{"formula": "Fe_6 cluster on the clean MgO(100) surface", "case": "most stable structure located, not reacted with the substrate", "xc": "r2SCAN+rVV10", "remark": "this method missed its lab check; a larger cell may hold a lower, longer shape", "energy to split into adsorbed clusters of 4 and 2 atoms [eV]": 3.35}